DFT results

optB88-vdW//rev-vdW-DF2 gives the reaction CH3OH* → CH2OH* + H* on Rh(100) (remark: not checked against measurements) a reaction energy with each species adsorbed separately of -0.16 eV.

HSE06 on r2SCAN geometries predicts that an In atom (bonded to 5 O; 3.75 Å from the defect) at interstitial H (charge +1; as a hydroxyl; nearest metals In at 2.6 Å, In at 2.7 Å, In at 2.8 Å, In at 2.9 Å and In at 3.1 Å) in amorphous In-Zn oxide (In:Zn = 5:1) (remark: such values missed their lab check, which had only other elements; a learned potential made the glass) has a C_Q (e²qQ/h) of ¹¹⁵In of 225 MHz.

r2SCAN-D4/SMD//B3LYP-D4 gives the Ge-O bond-breaking step in wet etching of GeO2 (modeled by the Ge(OGeH3)2(OH)-OGeH3 cluster) by liquid water (associative mechanism, in pure water, 3 extra water molecules treated explicitly) (remark: this method missed its lab check) a Gibbs free energy of the reactant complex relative to the separated reactants at 25 °C of 4.7 kJ/mol, a G(TS1) − ΣG(isolated reactants) at 25 °C (Ge–O bond formation and 2 H transfers) of 48.9 kJ/mol, a relative Gibbs energy of intermediate 1 (adduct, 25 °C, separated reactants = 0) of 28.9 kJ/mol, a ΔG(IM2) relative to isolated reactants (adduct, T = 25 °C) of 27.9 kJ/mol, a relative free energy of TS2 at 25 °C (Ge-O cleavage, separated reactants taken as zero) of 31.2 kJ/mol and a Gibbs free energy change from the separated reactants to the product complex at 25 °C of 11.9 kJ/mol.

rev-vdW-DF2 gives the band of the bend of OH bonded to Si (one mode per cell) at the reacting site after the step La-O-H* + Hf(NMe2)4 → La-O-Hf(NMe2)3* + HNMe2 (earlier: LaCp3 binds at O-H and loses Cp as CpH, then H2O replaces the grafted group's Cp with OH, releasing CpH (twice)) on α-cristobalite SiO2(101) with a single-silanol density of 4.9 nm⁻² (cell area 1.6 nm²) (remark: such values missed their lab check in r2SCAN+rVV10; other bonds also changed, which the equation doesn't show; the product may have lower forms) a harm. freq. of 978 cm⁻¹.

HSE06 on r2SCAN geometries gives an O atom (bonded to 1 In and 2 Ga; 3.60 Å from the defect) at an O vacancy with one H 3.4 Å away (charge -1; as H on metal; the missing O was bonded to 3 In and 1 Zn; the metals nearest to the vacant site are Ga at 1.6 Å, In at 1.7 Å, In at 2.4 Å, Zn at 3.0 Å and In at 3.6 Å) in a-InGaZnO (In:Ga:Zn = 2:1:1) (remark: such values missed their lab check; a learned potential made the glass; metals trap two of the electrons, and in HSE06 such forms are almost never as stable as charge +1) a C_Q(¹⁷O) of 6.21 MHz.

RPBE predicts that N grain-boundary diffusion in fcc Ag along the Σ5 (210)[001] symmetric tilt boundary (remark: the same calculation in r2SCAN missed its lab check) has a ΔE_seg (reference: most stable solute site in bulk Ag, negative = segregation favored) of -0.29 eV.

HSE06-D3(BJ)//r2SCAN+rVV10 predicts that the etch step *Ga + *OH + HF(g) + HF(g) → *Ga-F + HF(g) + H2O(g) (HF turning OH into H2O, with a second HF as the proton's relay) on GaN (0001) face bearing H2O on one in four first-layer Ga atoms and OH on all the others (1.05 nm² surface cell) (remark: not checked against measurements; a higher saddle may lie on the way; the polar slab has an unscreened field; the saddle covers only a later part of the step; the saddle covers only part of the step; the saddle may be that of another motion; the surface is metastable, as it has a lower form) has a backward barrier from an intermediate of 0.45 eV.

DFT-HSE06 predicts that a silver interstitial in 4H-SiC (4H polytype, charge 0, spin 1/2, about Cs symmetry, nucleus: Ag with 5 C at 2.00 to 2.44 Å and 5 Si at 2.15 to 2.46 Å, part of the defect, 2.15 Å from the atom with the most spin) (remark: transition-metal guests' couplings missed their lab check; this charge is never the stable one) has a smallest-magnitude principal value of the ¹⁰⁷Ag hyperfine tensor of 1.99 MHz, a ¹⁰⁷Ag A-tensor principal component (second largest in magnitude) of 11.7 MHz, a ¹⁰⁷Ag HFC tensor eigenvalue with the largest absolute value of 13.9 MHz and a core-polarization contribution to the ¹⁰⁷Ag Fermi-contact hyperfine term of 0.55 MHz.